{"formula": "Ni(tmeda)Cl2/purge/SiH2Cl2/purge thermal ALD process for NiSi2 on NiSi2(111) (Si termination)", "case": "doses: 10 Pa for 2 s then 100 Pa for 10 s, with 5 s purges, tmeda: tetramethylethylenediamine", "xc": "a mean-field microkinetic model on RPBE//rev-vdW-DF2 (worse than guessing on published processes)", "remark": "this model missed its lab check; growth from the precursor alone may be false; the model has no sink for the precursor's carbon, so any that stays limits growth; some by-products' volatility is assumed; the precursor may be bound too weakly, as this method favours another spin; saturation is unsure, as dense layers rebuild the surface; no growth of NiSi2; that may be false, as this functional puts deposition too far uphill", "net growth per cycle of nickel at a deposition temperature of 300 °C [atoms/nm²]": 0.00, "net growth per cycle of silicon at a deposition temperature of 300 °C [atoms/nm²]": 0.00, "net growth per cycle of nickel at a deposition temperature of 400 °C [atoms/nm²]": 0.050, "net growth per cycle of silicon at a deposition temperature of 400 °C [atoms/nm²]": 0.0056}
{"formula": "amorphous In-Zn oxide (In:Zn = 1:5)", "case": "Zn atom (bonded to 5 O at 2.05 to 2.19 Å), defect-free, quenched sample 4", "xc": "LAK on r²SCAN geometries", "remark": "such values missed their lab check; a learned potential made the glass", "⁶⁷Zn C_Q [MHz]": 9.1}
{"formula": "MgO", "sg": "Fm-3m", "case": "B on Mg's site, net spin 1 μB at charge 0 and 0 μB at charge -1", "xc": "r2SCAN", "remark": "such energies were too low in their lab check", "E_opt (vertical), electron photoionization to the conduction band from charge -1 [eV]": 2.92, "vertical transition energy for radiative hole capture, initial charge state -1 [eV]": 2.77}
{"formula": "alpha-cristobalite SiO2 (101) surface bearing 4.9 F per square nanometre", "case": "ligand transfer F* + ZrCl4 → Cl* + ZrFCl3, which hands Cl to a top Si atom (originally bonded to 3 O and 1 F), 1.63 nm² cell", "xc": "RPBE//r²SCAN+rVV10", "remark": "not checked against measurements", "pre-reaction adsorption energy, negative for a bound state [eV]": 0.30, "ΔEr from isolated reactants to desorbed products [eV]": 0.28, "energy of the adsorbed product state with respect to the separated reactants [eV]": 0.62, "desorption energy of the volatile product [eV]": -0.34}
{"formula": "adsorbate-free β-phase Ga2O3(010)", "case": "ordered monolayer of the sulfonic acid C4H10O3S (R-SO3H → RSO3* + H*, R = butyl, H* on a surface anion), 4.37 molecules per nm², 3 per cell", "xc": "rev-vdW-DF2", "remark": "not checked against measurements; the uncoated surface has a lower, rebuilt form", "reaction energy per molecule relative to the uncoated surface and gas-phase molecules (negative = favorable) [eV]": -2.93, "area-normalized reaction energy with respect to the uncoated substrate and the vapor (negative values favorable) [eV/nm²]": -12.8}
{"formula": "amorphous gallium zinc oxide with an atomic Ga:Zn ratio of 1:5", "case": "Zn atom (bonded to 4 O; 3.99 Å from the defect) at an O vacancy holding one H (charge -1; as H on metal; the missing O was bonded to 1 Ga and 3 Zn; nearest metals Zn at 1.6 Å, Zn at 2.2 Å, Zn at 2.2 Å, Ga at 2.3 Å and Zn at 3.3 Å)", "xc": "r2SCAN", "remark": "such values missed their lab check; a learned potential made the glass; it may ionize in a larger cell; metals trap two of the electrons, and in HSE06 such forms are almost never as stable as charge +1", "⁶⁷Zn C_Q [MHz]": -22.2, "η (EFG)": 0.69}
{"formula": "amorphous SiO2 between TiN(001) electrodes with 1.7 more O per nm²", "case": "N atom (bonded to 5 Ti at 2.04 to 2.22 Å; 3.7 Å from the defect's centre; in the electrode's outer plane) at La on Si's site (2.9 Å into the amorphous SiO2 from the electrode's outer plane) in a stack", "xc": "r²SCAN ΔSCF", "remark": "atoms' shifts narrowly missed their lab check; one small model of the interface; atoms move off their sites", "N 1s BE (vs. EF, calibrated to one measured line) [eV]": 396.65, "N 1s CLS vs. the average BE in the defect-free electrode interior [eV]": -0.58}
{"formula": "amorphous In-Ga-Zn oxide (In:Ga:Zn = 2:1:2)", "case": "O atom (bonded to 2 In, 1 Ga and 1 Zn; 3.18 Å from the defect) at an O vacancy (charge 0; the missing O was bonded to 2 In and 1 Zn; nearest metals In at 1.7 Å, In at 1.9 Å, Zn at 2.0 Å, Zn at 2.9 Å and Ga at 3.6 Å)", "xc": "HSE06 on r²SCAN geometries", "remark": "such values missed their lab check; a learned potential made the glass", "nuclear quadrupole coupling constant C_Q of ¹⁷O [MHz]": 3.37}
{"formula": "HfH(cyclo[CCHCHCHCH])Cp(NH) adsorbed on Hf/N-terminated HfN(100)", "xc": "rev-vdW-DF2", "shortest Hf–N bond length between adsorbate and surface [Å]": 2.40, "minimum Hf-Hf bond length between adsorbate and surface [Å]": 3.20, "shortest C–Hf bond length between adsorbate and surface [Å]": 2.34, "shortest H–Hf bond length between adsorbate and surface [Å]": 1.93, "shortest N–Hf bond length between adsorbate and surface [Å]": 2.04, "longest hafnium-carbon bond length in the adsorbate [Å]": 2.53}
{"formula": "GeS2 in the amorphous state", "case": "one CO2 molecule, at one cell's bottleneck, centred 2.53 Å from the nearest atom of the undisturbed glass, closest contact O to S 2.82 Å", "xc": "rev-vdW-DF2 on r²SCAN+rVV10 geometries", "remark": "not checked against measurements; a learned potential made the glass", "permeation energy barrier ΔE_perm (top of the easiest pathway through the glass, with the free gas as zero) [eV]": 0.35, "migration energy Em (deepest site to the peak of the lowest-barrier path across the glass) [eV]": 0.74}
{"formula": "gaseous MgPh2", "case": "name: diphenylmagnesium", "xc": "binary-encounter-Bethe (BEB) theory on G0W0 levels//ωB97X-D3(BJ)", "remark": "not checked against measurements", "total EI cross section (70 eV) [Å²]": 32.2, "total EI cross section (100 eV) [Å²]": 30.7, "total EI cross section (200 eV) [Å²]": 23.8, "total EI cross section (500 eV) [Å²]": 13.7, "total EI cross section (1000 eV) [Å²]": 8.24}
{"formula": "the aqueous cleavage of the Si-O bond of Si(OSiH3)(OH)2-OH (a cluster model of SiO2) by HF with H3PO4", "case": "3 further explicit waters, etchant at 1 mol/L, its parts already together, associative path", "xc": "LC-ωPBE-D3(BJ)/SMD//B3LYP-D4", "remark": "this method missed its lab check", "Gibbs free energy change from the separated reactants to the product complex at 25 °C [kJ mol⁻¹]": 8.6}
{"formula": "zinc-blende gallium monoarsenide", "case": "Si(Ga)–Si(As) pair, charge 0, atom: As with 1 Si at 2.40 Å and 3 Ga at 2.48 to 2.49 Å, 2.4 Å from the defect", "xc": "PBEsol ΔSCF on r²SCAN geometries", "remark": "such values missed their lab check; one k-point can split like atoms by about 0.3 eV", "change in arsenic 3d binding energy from its perfect-crystal value [eV]": 0.27}
{"formula": "reaction CH3OH* + O* → CH3O* + OH* on Ru(0001) precovered with 9.8 O per nm²", "case": "1.02 nm² cell", "xc": "optB88-vdW//rev-vdW-DF2", "remark": "not checked against measurements", "reaction energy with each species adsorbed separately [eV]": 0.30}
{"formula": "reaction Al(CH3CH(CH2)CH3)2* + Ti(N(CH3)2)2Cl2* → Al(CH3CH(CH2)CH3)2Cl* + Ti(N(CH3)2)2Cl* on Al-terminated Al3Ti(110)", "xc": "r²SCAN+rVV10//rev-vdW-DF2", "remark": "this method puts whole depositions too far uphill", "reaction energy with each species adsorbed separately [eV]": 0.01}
{"formula": "hydroxylated alpha-phase Al2O3 (0001) with 15.3 × 10¹⁴ bridging OH groups per cm²", "case": "Cl atom (in Cl2Ti; bonded to Ti; accepting an H bond from O; one of 2 alike) of the adsorbed product of the step O-H* + O-TiCl3* → (O)2TiCl2* + HCl (earlier: TiCl4 binds at O-H and loses Cl as HCl), coverage 0.73 per nm²", "xc": "r²SCAN ΔSCF on r²SCAN+rVV10 geometries", "remark": "not checked against measurements; the product may have lower forms", "chemical shift ΔEb of the chlorine 2p3/2 binding energy relative to chlorine bonded to titanium in TiCl4 vapour [eV]": -3.71, "initial-state contribution to the Cl 2p3/2 core-level shift relative to Cl bonded to Ti in gas-phase TiCl4 [eV]": -2.97, "screening contribution to the Cl 2p3/2 binding energy shift with respect to Cl bound to Ti in gaseous TiCl4 [eV]": -0.74}
{"formula": "amorphous SiO2 with one OH group to six Si (modelled as Si36O75H6)", "case": "reaction Si-O + CH3OH → Si-OCH3 + H-O of one molecule with one Si-O bond, at one 1.63 Å bond picked for a low transition state, with the attacked Si bonded to 4 O, and the leaving O to 2 Si at an angle of 138° to the bond", "xc": "r²SCAN+rVV10", "remark": "this method missed its lab check on reaction energies; the glass is a bond-switching model", "energy change on reaction, starting from the free gas and the gas-free glass (negative when favoured) [eV]": -0.41}
{"formula": "SiHI3 adsorbed on Ni-terminated δ-Ni2Si(100) (axes b < a < c) precovered with 2.9 PF3 per nm²", "case": "1.05 nm² cell", "xc": "optB88-vdW//rev-vdW-DF2", "remark": "the same calculation in rev-vdW-DF2 missed its lab check on clean surfaces; the layer rearranges into a higher form than its reference, and a lower one may exist; an adsorbate has partly split; an adsorbed state may be short-lived; it may split as it lands", "adsorption energy relative to that on the clean surface (positive = destabilized) [eV]": -0.04}
{"formula": "SiO2/4H-SiC structure (polar faces) after nitridation", "case": "interstitial H (charge -1; 2.5 Å into the 4H-SiC from the interface at the Si face (0001) of 4H-SiC; nearest its centre are H at 0.0 Å, Si at 1.7 Å and Si at 1.8 Å) in a stack", "xc": "PBEsol on HSE06 geometries", "remark": "atoms' shifts narrowly missed their lab check; one small model of the interface", "initial-state Si 2p BE with the defect minus that without it, for one atom 1.7 Å from the defect center [eV]": -0.49, "initial-state Si 2p BE with the defect minus that without it, for one atom 1.8 Å from the defect center [eV]": -0.47, "defect-induced Si 2p XPS binding energy shift in the initial-state approximation, averaged over 2 atoms located 1.9 Å from the center of the defect [eV]": -0.47, "defect-induced chemical shift of the carbon 1s binding energy (initial state, one atom, lower-valued of 2 environments at 2.2 Å from the defect centre) [eV]": -0.68, "initial-state C 1s core-electron binding energy shift (ΔCEBE) induced by the defect on one atom lying 2.2 Å from its centre, the higher in value of 2 classes at that radius [eV]": -0.51, "defect-induced C 1s XPS binding energy shift in the initial-state approximation, averaged over 4 atoms located 2.3 Å from the center of the defect [eV]": -0.57}
{"formula": "niobium(III) nitride", "sg": "#187", "case": "solute Ir atoms, rich limits set by the pure elements or spontaneous vacancies, ignoring other compounds", "xc": "PBEsol on r²SCAN geometries", "remark": "not checked against measurements", "activation energy for interstitial diffusion at equilibrium under Nb-rich conditions, referenced to the most stable site [eV]": 8.65, "activation energy for interstitial diffusion at equilibrium under N-rich conditions, referenced to the most stable site [eV]": 11.32}
{"formula": "antipolar orthorhombic (Pbca) Hf0.5Zr0.5O2 with Sr on 6.25% of the cation sites and compensating vacancies on 3.12% of the O sites", "case": "clamped to the polar phase's (001) plane at +2% biaxial strain, in its own lowest orientation, one quasi-random Hf15Zr15Sr2O62 cell", "xc": "PBEsol", "remark": "not checked against measurements", "relative energy (polar Pca2_1 film = 0) [meV per formula unit]": -33.8}
{"formula": "near-interfacial O_i defect in an a-HfO2/a-InGa3Zn2O8 stack", "case": "2.5 Å into the amorphous HfO2 from interface 1, bonded to 2 Hf + 1 O at charge +2, bonded to 3 Hf + 1 Zn at charge -2", "xc": "HSE06", "remark": "one site in one model; the defect moves or rebonds away from this site; its depth differs with its charge; this method missed its lab check; includes rebonding", "ΔQ (+2/0) [amu^½ Å]": 20.5}
{"formula": "reaction Ti(cyclo[CCHCHCHCH])Cl3* → TiCl3* + cyclo[CCHCHCHCH]* on Si-terminated C49-TiSi2(021) (axes a < c < b)", "xc": "harmonic transition-state theory on RPBE//rev-vdW-DF2", "remark": "the surface itself rearranges; the saddle has no imaginary mode on a rigid slab; a much lower path may exist; DFT didn't follow the whole path", "base-10 logarithm of the per-site reverse rate constant in s⁻¹ at 300 °C and unit coverages": 8.9}
{"formula": "amorphous ZrO2 on amorphous Al2O3", "case": "O vacancy (charge 0; 1.9 Å into the amorphous ZrO2 from the interface; nearest its centre are Zr at 2.0 Å, Zr at 2.1 Å and Zr at 2.2 Å) in a stack", "xc": "PBEsol on HSE06 geometries", "remark": "atoms' shifts narrowly missed their lab check; one small model of the interface", "initial-state O 1s BE with the defect minus that without it, for one atom 3.6 Å from the defect center [eV]": -0.01, "initial-state Al 2p BE with the defect minus that without it, for one atom 3.6 Å from the defect center [eV]": 0.06, "initial-state O 1s BE with the defect minus that without it, for one atom 3.7 Å from the defect center [eV]": 0.03, "initial-state Zr 3d BE with the defect minus that without it, for one atom 3.9 Å from the defect center [eV]": -0.03}
{"formula": "an O vacancy with added S near the interface of amorphous HfO2 on amorphous InGaZnO4", "case": "0.0 Å into the amorphous HfO2 from interface 1", "xc": "HISS", "remark": "one site in one model; a metastable level in HSE06; includes a wider rearrangement of the stack; the same calculation in HSE06 missed its lab check", "thermodynamic transition level ε(+3/+2) relative to the valence band maximum of amorphous InGaZnO4 [eV]": 1.91}
{"formula": "Ta(110) with its terrace covered by 3.3 Cl per nm²", "case": "etch step *TaOCl2 + *Cl → TaOCl3(g) (the Ta is an adatom, and takes Cl from the terrace), 1.23 nm² cell", "xc": "rev-vdW-DF2//r²SCAN+rVV10", "remark": "not checked against measurements", "net reaction energy after product desorption [eV]": 4.39, "ΔE to the adsorbed final state, prior to desorption [eV]": 0.79, "desorption energy of the volatile product [eV]": 3.59, "reaction energy to the adsorbed product in its most stable configuration found [eV]": 0.49, "E_des of the product from its lowest-energy adsorbed state found [eV]": 3.90}
{"formula": "zinc-blende SiGe", "case": "substitutional vanadium on the silicon site, an ordered alloy, charge -1, spin 1, about Td symmetry, nucleus: Si with 4 Ge at 2.39 to 2.40 Å, 7.87 Å from the atom with the most spin, mean of 12 alike", "xc": "HSE06", "remark": "the isotropic part lacks core polarization", "smallest-magnitude principal value of the ²⁹Si hyperfine tensor [MHz]": 1.00, "middle principal silicon-29 HFC value by magnitude [MHz]": 1.00, "largest-magnitude principal value of the ²⁹Si hyperfine tensor [MHz]": 1.55}
{"formula": "ditungsten nitride", "sg": "#141", "case": "isolated 0.39 nm thick (001) slab, 6 atomic layers, both faces W-terminated and cut 0.14 Å above the next N layer", "xc": "PBEsol on rescaled r²SCAN geometries", "remark": "this method missed its lab check on elements' work functions", "WF [eV]": 3.65}
{"formula": "extra Ni atom in porous organosilicate glass (SiCOH) with two methyl groups to three Si", "case": "charge +2, Fermi level at mid-gap, mean over cells' lowest sites", "xc": "r²SCAN+rVV10 on r²SCAN geometries", "remark": "not checked against measurements; the glass is a bond-switching model", "formation energy in the Ni-rich limit (bulk Ni reference) [eV]": 4.73, "insertion energy relative to an isolated Ni atom [eV]": -0.12}
{"formula": "TaCl5(a) → TaCl4(a) + Cl(a) on Si-terminated TaSi2(10-12) predosed to a coverage of 13.8 H atoms/nm²", "case": "1.53 nm² cell", "xc": "harmonic transition-state theory on r²SCAN+rVV10//rev-vdW-DF2", "remark": "the same calculation in rev-vdW-DF2 missed its lab check on clean surfaces' barriers; the surface itself rearranges; may be too fast, as any rise to the separated fragments isn't counted", "200 °C forward rate constant, log10(k/s⁻¹)": 1.2, "300 °C forward rate constant, log10(k/s⁻¹)": 3.1, "400 °C forward rate constant, log10(k/s⁻¹)": 4.4}
{"formula": "GeH4 + Al(CH3)2Cl → GeH3Cl + AlH(CH3)2 (gas-phase ligand exchange)", "xc": "CCSD(T)//ωB97X-D3(BJ)", "remark": "not checked against measurements", "enthalpy change of the reaction at 298 K [kJ mol⁻¹]": 109.8}
{"formula": "magnesium aluminium oxide spinel", "sg": "#227", "case": "Pd(i), with the pure elements as reservoirs", "xc": "HSE06", "remark": "a lower state may be missing; the guest may have taken a host atom's site; a hybrid suits this metal reservoir poorly; not checked against measurements", "formation energy E_f of the defect with charge +4 for a Fermi level at the top of the valence band [eV]": -2.47}